Crystal	Space group	Functional	Density [g/cm3]	ΔE vs. competing phases [meV atom⁻¹]	Cohesive energy E_c [eV per atom]
LiFeAlH6	R3	r2SCAN	2.45	187	2.69